Formula, System, Functional, Remark, Result
aqueous Si-O scission with HF as the etching species (Si(OSiH3)F2-OSiH3 cluster for SiO2), "6 added explicit waters, c(etchant) = 1 mol/L, associative path instead of the lowest path located", PBE0-D3(BJ)/SMD//B3LYP-D4, this method missed its lab check, activation free energy at 25 °C (largest rise from the reactants or any earlier minimum) 56.2 kJ/mol
H3O⁺-assisted cleavage of the Si–O bond by HF in water for the Si(OH)3-OSiH3 cluster model of SiO2, "1 M pre-complexed etchant, +3 explicit H2O, associative route", ωB97M-V/C-PCM//B3LYP-D4, this method missed its lab check, activation free energy at 25 °C (largest rise from the reactants or any earlier minimum) 73.5 kJ/mol; log10 of the Eyring rate constant per bond (s⁻¹) at 25 °C and 1 M preassociated etchant -0.1
the aqueous cleavage of the Si-O bond of Si(OH)F2-OSiH3 (a cluster model of SiO2) by HF2⁻, "1 further explicit water, etchant at 1 mol/L, associative path", PBE0-D3(BJ)/SMD//B3LYP-D4, "this method missed its lab check; with so few waters the separated reactants lie too high, so the etchant seems too reactive", activation free energy at 25 °C (largest rise from the reactants or any earlier minimum) 38.1 kJ/mol; log10 of the per-bond transition state theory rate in s⁻¹ at 25 °C in 1 M etchant 6.1
H2PO4⁻-promoted hydrolytic scission of the Si–N bond of the Si3N4 model cluster Si(NH2)2(OH)-NHSiH3 in water, "3 added explicit waters, c(etchant) = 1 mol/L, associative path instead of the lowest path located", ωB97M-V/C-PCM//B3LYP-D4, this method missed its lab check; ωB97M-V's Si-N barriers are far below those from measured etch rates, activation free energy at 25 °C (largest rise from the reactants or any earlier minimum) 59.5 kJ/mol
Si–Si bond oxidation by H2O2 in the presence of HF in water (Si(SiH3)2(OH)-SiH3 cluster model of Si), "concerted oxidation pathway, 3 extra explicit waters, 1 mol L⁻¹ pre-associated etchant", ωB97M-V/C-PCM//B3LYP-D4, this method missed its lab check, activation free energy at 25 °C (largest rise from the reactants or any earlier minimum) 109.5 kJ/mol; log10 of the Eyring rate constant per bond (s⁻¹) at 25 °C and 1 M preassociated etchant -6.4
Ge–Ge bond scission by HF2⁻ in water for the germanium model cluster GeHF2–GeH3, "3 added explicit waters, c(etchant) = 1 mol/L, associative path instead of the lowest path located", LC-ωPBE-D3(BJ)/SMD//B3LYP-D4, "this method missed its lab check; rough, as a constrained structure stands in for a saddle; ωB97M-V's barriers for Ge and SiGe are far above those from measured etch rates", activation free energy at 25 °C (largest rise from the reactants or any earlier minimum) 161.6 kJ/mol
"aqueous cleavage of the Si-Si bond of SiH-Si at a corner of a ten-atom cage cut from silicon and capped with H, as on a (111) face (a cluster model of silicon) by water", "microsolvated by 3 additional waters, in pure water, associative channel", LC-ωPBE-D3(BJ)/SMD//B3LYP-D4, this method missed its lab check, "activation free energy at 25 °C (largest rise from the reactants or any earlier minimum) 151.5 kJ/mol; log₁₀(k_TST/s⁻¹) per bond (pure H₂O, 25 °C) -13.7"
aqueous cleavage of the Hf-O bond of Hf(OH)3-OTi(OH)3 (a cluster model of doped or mixed HfO2) by H2O2 (keeping its O-O bond), "microsolvated by 3 extra waters, 1 mol/L etchant, metal binds the entering ligand first", ωB97M-V/SMD//B3LYP-D4, "this method missed its lab check; the metal has fewer neighbors than in many solids, so may react far more easily than its film; the metal may hold too few waters; ωB97M-V's barriers on metals are below measured ones; forms with a further bridge, which can be much lower, were left out", largest free energy barrier at 25 °C measured from the reactants or any preceding on- or off-pathway minimum 76.6 kJ/mol; log10 of the per-bond transition state theory rate in s⁻¹ at 25 °C in 1 M etchant -0.6
the aqueous oxidation of the Si-Si bond of Si(SiH3)(OH)2-SiH3 (a cluster model of silicon) by H2O2 with HCl, "3 further explicit waters, etchant at 1 mol/L, its parts already together, multistep oxidation", r2SCAN-D4/SMD//B3LYP-D4, this method missed its lab check, activation free energy at 25 °C (largest rise from the reactants or any earlier minimum) 51.8 kJ/mol; log10 of the Eyring rate constant per bond (s⁻¹) at 25 °C and 1 M preassociated etchant 3.7
Si-Sn oxidation reaction of SiH3-SnH3 (a molecular model of SiGeSn) with aqueous peroxyacetic acid, "oxidation in a single elementary step, 1 molar etchant, 3 more waters included explicitly", r2SCAN-D4/SMD//B3LYP-D4, this method missed its lab check, activation free energy at 25 °C (largest rise from the reactants or any earlier minimum) 69.7 kJ/mol; log10 of the per-bond transition state theory rate in s⁻¹ at 25 °C in 1 M etchant 0.6
Ge–Si bond oxidation in Ge(SiH3)(OH)2-SiH3 (SiGe cluster model) by aqueous H2O2, "1 M etchant, 2 extra explicit solvent waters, competing path to the lowest found, oxidation in multiple steps", ωB97M-V/C-PCM//B3LYP-D4, this method missed its lab check; ωB97M-V's barriers for Ge and SiGe are far above those from measured etch rates, activation free energy at 25 °C (largest rise from the reactants or any earlier minimum) 82.3 kJ/mol
Si–N bond cleavage by aqueous OH⁻ in the silicon nitride cluster model Si(NH2)2F-NHSiH3, "2 added explicit waters, c(etchant) = 1 mol/L, associative path instead of the lowest path located", DLPNO-CCSD(T)/CBS//B3LYP-D4 plus ωB97M-V/SMD solvation, this method missed its lab check; ωB97M-V's Si-N barriers are far below those from measured etch rates, activation free energy at 25 °C (largest rise from the reactants or any earlier minimum) 53.4 kJ/mol